Simulation summary

Within r²SCAN, Ge-site Mn impurity at the 30-degree Shockley partial dislocation in germanium (Ge) in Fd-3m, no. 227 (Burgers vector 1/6⟨112⟩, line along ⟨110⟩, glide plane (111), core structure: glide set, with its core atoms paired along the line, one defect per 16.1 Å of line) is found to have a Mn nearest-neighbour distance at the dislocation core (q = -1) of 2.47 Å, a Löwdin charge on Mn at the dislocation core in charge state -1 of 0.98 e, a Hirshfeld magnetic moment of Mn at the dislocation core in charge state -1 of 3.98 μB, a distance from the dislocation core center to the most stable site, q = -1 of 2.1 Å and an excess Voronoi cell volume in the defect-free core at its preferred segregation site (charge state -1) of 8.5 %.
Mn on Ga's site at the threading edge (a-type) dislocation in GaN in P63mc (Burgers vector 1/3⟨11-20⟩, line along [0001], glide plane (1-100), core structure: 8 ring, one defect per 10.4 Å of line) was studied in r²SCAN, where its dNN(Mn), bulk, q = 0 equals 1.92 Å, its Löwdin charge of Mn in the bulk, charge state 0 equals 1.42 e, its Hirshfeld magnetic moment of Mn in the bulk in charge state 0 equals 3.55 μB and its relaxation volume Ω_rel in the bulk for charge state 0 equals 1.3 Å3.